[DD-RSH-CAM] tetragonal ordered Ga0.5Al0.5Sb in P-4m2, P_Ga center, atomically ordered alloy: P–Sb nearest-neighbour bond length for charge +2 = 2.60 Å, P off-site displacement, q = +2 = 0.01 Å, P–Sb nearest-neighbour bond length for charge +1 = 2.63 Å, P off-site displacement, q = +1 = 0.01 Å, P–Sb nearest-neighbour bond length for charge 0 = 2.65 Å, P off-site displacement, q = 0 = 0.04 Å